{"compound": "TiVSi2", "space_group": "No. 26", "method": "PET-OMat-S (machine-learned potential)", "remark": "without LO-TO splitting", "top optical phonon [cm-1]": 471}
{"compound": "Cs4AuI2Cl", "space_group": "P2/m", "method": "DFT (r2SCAN)", "remark": "doubtful", "mean electron mass [m_e]": 0.60}
{"compound": "tetradymite-type Sb2SeTe2", "space_group": "R-3m", "system": "at 2 GPa", "method": "r2SCAN+D3(BJ)", "lowest optical phonon at the zone centre (negative if imaginary) [cm⁻¹]": 49.31}
{"compound": "Mg3ZnO4", "space_group": "No. 221", "system": "external pressure of 5 GPa", "method": "SCAN+rVV10", "volume [Å³/atom]": 9.0}